fluorinated monoclinic HfO2(-111), with 18.3 F per nm², N atom (bonded to 2 N, and to Hf of the surface) of intact adsorbed benzotriazole, coverage 0.76 per nm² by HSE06 ΔSCF on r2SCAN+rVV10 geometries (remark: its lab check passed, but had no case like this; the surface is metastable, as it has a lower form; a bond of the surface opens) → N 1s BE (vs. E_vac of the adsorbate-free surface, one-point calibration to experiment) 408.15 eV